{"formula": "reaction Ir(MeCp)(cod)* → Ir(cyclo[CCH2CH2CHCHCH2CH2CH])(MeCp)* + H* on Ir(211) precovered with 7.7 O per nm²", "case": "1.82 nm² cell, cod: 1,5-cyclooctadiene", "xc": "rev-vdW-DF2", "remark": "this method missed its lab check on clean surfaces' barriers; an adsorbed state may be short-lived", "Ea from the adsorbed reactant [eV]": 1.95}
{"formula": "H₂ on Si-terminated PtSi(011) (cell axes b < a < c) pre-covered with 5.1 H/nm²", "case": "1.58 nm² of surface per periodic cell", "xc": "rev-vdW-DF2", "remark": "this method missed its lab check on clean surfaces", "E_ads (negative if bound) [eV]": -0.06}
{"formula": "Q³ α-cristobalite SiO₂(101) surface (4.9 SiOH nm⁻²)", "case": "band of the bend of OH bonded to Si (the higher in wavenumber of 2 such; one mode per cell) at the reacting site after the step O-H* + SiMe3(OMe) → O-SiMe2(OMe)* + CH4, cell covering 1.6 square nanometres", "xc": "GGA-PBEsol", "remark": "not checked against measurements; the product may have lower forms; rough, from few k-points", "infrared band strength per cell, summed over the two in-plane axes [km/mol]": 110}
{"formula": "ferroelectric orthorhombic HfO₂", "case": "Y_Hf center, charge +1, spin 1, about C1 symmetry, nucleus: O with 3 Hf at 2.06 to 2.30 Å and 1 O at 2.32 Å, 2.81 Å from the atom with the most spin", "xc": "HSE06", "remark": "a lower, rearranged state exists; the defect's images may have set the spin's place; the electron may be partly the host's own", "¹⁷O isotropic hyperfine coupling constant [MHz]": -22.8, "anisotropic part b of the ¹⁷O hyperfine interaction (A∥ = a_iso + 2b) [MHz]": -29.1, "oxygen-17 quadrupole coupling constant (QCC) [MHz]": -6.06, "asymmetry of the EFG tensor": 0.36, "site spin magnetisation (Voronoi-cell integration) [electrons]": 0.359, "spin-up minus spin-down s occupation in the atom's PAW sphere [electrons]": 0.008}
{"formula": "SiICH₃–MoSi₂(110) adsorption system (tetragonal substrate, molybdenum/silicon surface termination)", "xc": "RPBE//rev-vdW-DF2", "remark": "the same calculation in rev-vdW-DF2 missed its lab check; some starts fell apart, so it may be short-lived", "formation energy with CH₄(g), SiH₄(g), HI(g) and H₂(g) as reference species [eV]": -0.79}
{"formula": "Ti substituting for Co at the coincidence interface of Si-terminated CoSi₂(111) with Ta-terminated WC-type TaN(0001)", "case": "area per solute 0.86 nm², supercell with 7:12 surface cells, rotation angle 10.9°, in-plane strains in TaN of -2.2% and -2.2%", "xc": "r²SCAN", "remark": "not checked against measurements; an idealized interface, with no sites tried inside the TaN; the conductor would break within itself first", "free-surface segregation energy from its most stable form, off the lattice sites beside an empty Co site, in bulk CoSi2 (negative if bound) (solute on the CoSi2 fracture surface) [eV]": -0.35}
{"formula": "Br-covered Si(001)-2×1", "case": "neutral S atom on Si's site, 2.36 nm² cell", "xc": "HSE06-D3(BJ)//r2SCAN+rVV10", "remark": "r2SCAN+rVV10 missed its lab check; includes a rearrangement of the surface", "energy change on moving the atom from the ninth to the third layer, beneath a dimer row [eV]": -0.42}
{"formula": "3R-MoS₂", "sg": "No. 160", "case": "Br_S center, Wyckoff 3a site, 3-fold coordinated by Mo, mean neighbour distance 2.40 Å", "xc": "HSE06", "remark": "a charge may not be stable; this method missed its lab check", "lowest stable charge state [e]": -1}
{"formula": "AlH3(N(CH3)3) adsorbed on Al/Ni-terminated NiAl(110) precovered with 1.2 iPr-dad per nm²", "case": "1.64 nm² cell, iPr-dad: 1,4-diisopropyl-1,4-diazabutadiene", "xc": "r2SCAN+rVV10//rev-vdW-DF2", "remark": "the same calculation in rev-vdW-DF2 missed its lab check on clean surfaces", "E_ads (negative if bound) [eV]": -2.25}
{"formula": "wurtzite GaN", "sg": "No. 186", "case": "Li_Ga-O_N, charge +1, spin 1, about C1 symmetry, nucleus: Ga with 4 N at 1.93 to 1.95 Å, 1.95 Å from the atom with the most spin, the 2nd highest in isotropic coupling's size of 3 such", "xc": "PBEsol on HSE06 geometries", "⁶⁹Ga quadrupole coupling constant [MHz]": 10.2, "site spin magnetisation (Voronoi-cell integration) [electrons]": -0.001}
{"formula": "La₂O₃(0001) (hexagonal, hydroxylated, 10.0 OH/nm²)", "case": "surface O atom (bonded to H and 2 La, and to Zr of the adsorbate; level with the adsorbate-free surface's top heavy atom) beside the adsorbed product of the step O-Zr(NMe2)3* + H2O → O-Zr(NMe2)2(OH)* + HNMe2 (earlier: Zr(NMe2)4 binds at O-H and loses NMe2 as HNMe2), surface coverage 0.83 nm⁻²", "xc": "r2SCAN ΔSCF on r2SCAN+rVV10 geometries", "remark": "its lab check passed, but had no case like this; one of several forms of this termination; the surface is metastable, as it has a lower form; the substrate's O line converged slowly; the product may have lower forms", "ΔBE_initial(O 1s) vs. substrate peak [eV]": 1.31}
{"formula": "wurtzite AlN", "sg": "P63mc", "case": "Be on Al's site next to Li on Al's site, in its lowest form at each charge", "xc": "HSE06", "remark": "not checked against measurements", "charge-state -1 relaxation volume, Fermi level pinned to the valence band edge [Å^3]": -0.1, "relaxation volume in charge state -1 with the Fermi level at the conduction band minimum [Å^3]": -7.1, "biaxial strain coefficient of the formation energy ((001) plane, tensile strain positive) in charge state -1, Fermi energy at the valence-band maximum [meV/%]": -138, "lowest slope of formation energy vs. tensile strain among defect orientations, uniaxial stress along [100], charge -1, Fermi level at the valence band maximum [meV/%]": -63, "max ∂E_form/∂ε for [100] uniaxial stress, tension positive, maximum taken over orientations, charge state q = -1, εF = VBM [meV/%]": -41}
{"formula": "non-crystalline Ta₂O₅ carrying 4.7 OH per nm² of surface", "case": "C atom (in C2H6AlO; bonded to 2 H, C and Al) of the adsorbed product of the step O-AlEt2* + H2O → O-AlEt(OH)* + C2H6 (earlier: AlEt3 monomer binds at O-H and loses Et as C2H6), surface coverage 0.79 nm⁻²", "xc": "r2SCAN ΔSCF on r2SCAN+rVV10 geometries", "remark": "its lab check passed, but had no case like this; one small patch, and a learned potential made the glass; the surface is metastable, as it has a lower form; the product may have lower forms", "C 1s core-level binding energy (CLBE, from the surface's pre-adsorption vacuum level, aligned to one measured peak) [eV]": 287.63}
{"formula": "ZnS", "sg": "F-43m", "case": "in tension along [100], other stresses relaxed", "xc": "r²SCAN", "remark": "past the first instability in r2SCAN", "energy relative to the unstrained structure at 32.5% tensile strain [meV atom⁻¹]": 449.7, "energy relative to the unstrained structure at 35% tensile strain [meV atom⁻¹]": 519.4, "energy relative to the unstrained structure at 37.5% tensile strain [meV atom⁻¹]": 592.7, "energy relative to the unstrained structure at 40% tensile strain [meV atom⁻¹]": 668.9, "energy relative to the unstrained structure at 42.5% tensile strain [meV atom⁻¹]": 747.5, "energy relative to the unstrained structure at 45% tensile strain [meV atom⁻¹]": 828.1}
{"formula": "alpha-Al2O3", "sg": "R-3c", "case": "Rh on Al's site, charge -3, spin 1/2, about C1 symmetry, nucleus: O with 4 Al at 1.85 to 2.00 Å, 2.97 Å from the atom with the most spin", "xc": "HSE06", "remark": "this charge is never the stable one", "¹⁷O principal hyperfine coupling constant (smallest in magnitude) [MHz]": -13.9, "intermediate-magnitude principal value of the ¹⁷O hyperfine tensor [MHz]": -14.0, "¹⁷O HFC principal value Aii (greatest in magnitude) [MHz]": -21.4, "core correction A1c to the ¹⁷O Fermi-contact hyperfine coupling [MHz]": 1.49}
{"formula": "Pd-doped (10-11)[1-210] symmetric tilt GB in hcp Ru", "case": "one impurity atom per 0.66 nm²", "xc": "GGA-PBEsol", "remark": "only its sign in r2SCAN was checked against measurements", "free-surface minus interface segregation energy per solute atom (Rice-Wang, negative = embrittling), with the most stable site on either fracture surface [eV]": -0.98}
{"formula": "beta-Si₃N₄", "case": "Pd_Si center, charge 0, spin 1, about C1 symmetry, nucleus: Si with 4 N at 1.69 to 1.74 Å, 3.1 Å from the atom with the most spin", "xc": "r2SCAN on HSE06 geometries", "remark": "the ground state is unsure", "site spin magnetisation (Voronoi-cell integration) [electrons]": 0.007}
{"formula": "amorphous gallium zinc oxide with an atomic Ga:Zn ratio of 2:1", "case": "Ga atom (bonded to 4 O; 2.94 Å from the defect) at interstitial H (charge +1; as a hydroxyl; nearest metals Ga at 2.3 Å, Zn at 2.5 Å, Zn at 2.5 Å, Ga at 2.9 Å and Ga at 3.1 Å)", "xc": "r²SCAN", "remark": "such values missed their lab check; a learned potential made the glass", "⁷¹Ga quadrupole coupling constant (C_Q) [MHz]": -8.1, "asymmetry ηQ of the quadrupole coupling tensor": 0.61}
{"formula": "amorphous SnO2", "case": "reaction Sn-O + H2 → Sn-H + H-O of one molecule with one Sn-O bond, at one 1.93 Å bond picked for a low transition state and for a low product, with the attacked Sn bonded to 5 O, and the leaving O to 2 Sn at an angle of 128° to the bond", "xc": "transition-state theory on r2SCAN+rVV10", "remark": "not checked against measurements; a learned potential made the glass; the search is unsure in glasses with a metal; reducing the cations instead may be far more favourable; the attacked bond doesn't fully break; no tunnelling or back reaction", "log10 of the reaction rate constant k in s⁻¹ at 400 °C, starting from the molecular precursor state beside the bond": 11.8, "log10 of the number of reactions per bond per second at 400 °C when equilibrated with the gas at 1 bar": 2.3, "log10 of the reaction rate constant k in s⁻¹ at 900 °C, starting from the molecular precursor state beside the bond": 12.2, "log10 of the number of reactions per bond per second at 900 °C when equilibrated with the gas at 1 bar": 4.2}
{"formula": "dissociation of adsorbed CH₃CH(CH₃)NH into adsorbed CH₃CH(CH₃)N and H on the Co/Si-terminated CoSi₂(110) surface", "xc": "harmonic transition-state theory on r2SCAN+rVV10//rev-vdW-DF2", "remark": "the same calculation in rev-vdW-DF2 missed its lab check on barriers", "log₁₀ of the forward rate constant kf (s⁻¹) at 200 °C": 2.6, "log₁₀ of the forward rate constant kf (s⁻¹) at 300 °C": 4.4, "log₁₀ of the forward rate constant kf (s⁻¹) at 400 °C": 5.8, "log10 of the reverse rate constant in s⁻¹ at 300 °C, per site at unit coverages": 3.5}
{"formula": "reaction CO₂* → CO* + O* on Si-terminated Mo₃Si(110) precovered with 17.0 O per nm²", "case": "1.35 nm² of surface per periodic cell", "xc": "RPBE//rev-vdW-DF2", "remark": "the layer has a lower arrangement that the search missed; the surface itself rearranges; counts from the reactant's rearranged layer; the top may be too high, as its layer is in a higher form than the reactant's; the search may have missed a lower arrangement of the layer; may include a further rebuilding of the surface; it binds differently on the clean surface", "transition-state energy relative to that on the clean surface, both referenced to the gas phase [eV]": 1.77}
{"formula": "Cu3Al", "sg": "Pmmn", "case": "free-standing 0.47 nm diameter [100] nanowire, with the a axis shorter than b, 6 atoms per repeat, as Al2Cu4", "xc": "PBEsol on rescaled r2SCAN geometries", "N(EF) [states/(eV atom)]": 0.535}
{"formula": "clean Au(111)", "case": "ordered monolayer of the carboxylic acid C13H10O2 (R-COOH → RCOO* + ½ H2, R = biphenyl-4-yl), 3.43 molecules per square nanometre, with 1 in the computational cell", "xc": "rev-vdW-DF2", "remark": "this kind of calculation missed its lab check; without the herringbone reconstruction", "d_SAM (top uncoated-surface atom to top adsorbate atom, excl. H) [Å]": 8.9}
{"formula": "reactant complex of the gas-phase ligand exchange Rh(EtCp)(cod) + AlH3 → RhH(cod) + AlH2(EtCp)", "case": "singlet; cod: 1,5-cyclooctadiene", "xc": "ωB97X-D3(BJ)", "Rh–C distance (bond broken in the reaction) [Å]": 2.18, "Mayer bond order of the Rh–C bond broken in the reaction": 1.98, "Al–H distance (bond broken in the reaction) [Å]": 1.61, "Mayer bond order of the Al–H bond broken in the reaction": 0.92, "distance between the Rh and H atoms that become bonded in the reaction [Å]": 3.43, "Mayer bond order of the Rh–H bond formed in the reaction": 0.04}
{"formula": "a-In–Ga–Zn–O with cation ratio In:Ga:Zn = 1:3:6", "case": "O atom (bonded to 1 In, 1 Ga and 1 Zn; 2.86 Å from the defect) at an O vacancy with one H 3.6 Å away (charge -1; as H on metal; the missing O was bonded to 4 Zn; the metals nearest to the vacant site are Zn at 1.6 Å, In at 1.6 Å, Zn at 1.9 Å, Zn at 3.3 Å and Zn at 3.5 Å)", "xc": "r²SCAN", "remark": "such values missed their lab check; a learned potential made the glass; metals trap two of the electrons, and in HSE06 such forms are almost never as stable as charge +1", "¹⁷O QCC (C_Q) [MHz]": 4.72, "asymmetry ηQ of the quadrupole coupling tensor": 0.48}
{"formula": "breakup of the adsorbed ruthenium complex Ru(cyclo[CH₂CHCHCHCHCH])(C₆H₆) into surface-bound Ru(C₆H₆) and cyclo[CH₂CHCHCHCHCH] fragments on RuAl(110) terminated by aluminum and ruthenium", "xc": "harmonic transition-state theory on rev-vdW-DF2", "remark": "this method missed its lab check on barriers; an adsorbate's ring lies on the surface, and has nearly left its metal", "log₁₀ of the forward rate constant kf (s⁻¹) at 200 °C": 7.7, "log₁₀ of the forward rate constant kf (s⁻¹) at 300 °C": 8.7, "log₁₀ of the forward rate constant kf (s⁻¹) at 400 °C": 9.4}
{"formula": "tetragonal HfSiO₄", "sg": "No. 141", "case": "Ti_Hf-Hᵢ, charge 0, spin 1/2, about C1 symmetry, nucleus: O with 1 Si at 1.61 Å, 1 Ti at 2.03 Å and 1 Hf at 2.20 Å, 2.03 Å from the atom with the most spin", "xc": "PBEsol on HSE06 geometries", "¹⁷O isotropic hyperfine coupling constant [MHz]": 7.68, "anisotropic part b of the ¹⁷O hyperfine interaction (A∥ = a_iso + 2b) [MHz]": -2.71, "oxygen-17 quadrupole coupling constant (QCC) [MHz]": 2.95, "site spin magnetisation (Voronoi-cell integration) [electrons]": 0.026}
{"formula": "lone H ad-atom on Ag(110)", "xc": "RPBE", "remark": "the same calculation in r2SCAN+rVV10 missed its lab check on barriers", "Ea for hopping along the fast-diffusion direction [eV]": 0.139}
{"formula": "MoC", "sg": "P-6m2", "case": "V migration by the interstitial mechanism", "xc": "PBEsol on r2SCAN geometries", "remark": "not checked against measurements", "activation energy for migration within the (001) plane [eV]": 1.70, "upper bound on the migration barrier for three-dimensional diffusion [eV]": 3.28, "highest saddle-point energy along the V diffusion path relative to bulk V [eV]": 7.98}
{"formula": "silicon (100) (clean p(2×2) buckled-dimer starting surface, added fluorine coverage 13.5 nm⁻²)", "case": "one impact of a neutral 25 eV Kr atom, normal incidence, aimed 0.1 Å from the highest Si atom, on a line passing 1.30 Å from an F 0.8 Å above the top and 1.50 Å from an F 0.6 Å above the top, slab at 0 K", "xc": "PBEsol on r2SCAN geometries", "remark": "not checked against measurements; the slab is thin for this impact; one trajectory, not a mean", "energy of the relaxed post-impact slab and all outgoing species at rest, relative to the initial slab plus the isolated projectile [eV]": 3.49}
{"formula": "non-crystalline Ga₂O₃", "case": "O atom (bonded to 4 Ga; 2.48 Å from the defect) at an O vacancy (charge 0; the missing O was bonded to 3 Ga; nearest metals Ga at 1.6 Å, Ga at 1.7 Å, Ga at 1.8 Å, Ga at 3.2 Å and Ga at 3.4 Å)", "xc": "r²SCAN", "remark": "such values missed their lab check; a learned potential made the glass", "¹⁷O QCC (C_Q) [MHz]": -1.81, "asymmetry ηQ of the quadrupole coupling tensor": 0.74}
{"formula": "a-SiO₂ on (001)-oriented β-Ga₂O₃", "case": "model's 2 O atoms bonded to two Ga in the β-Ga2O3 in a stack", "xc": "PBEsol on HSE06 geometries", "remark": "atoms' shifts narrowly missed their lab check; one small model of the interface", "mean initial-state O 1s binding-energy shift (relative to the mean line inside the β-Ga2O3) [eV]": -1.33, "lowest initial-state O 1s binding-energy shift (relative to the mean line inside the β-Ga2O3) [eV]": -1.87, "highest initial-state O 1s binding-energy shift (relative to the mean line inside the β-Ga2O3) [eV]": -0.79}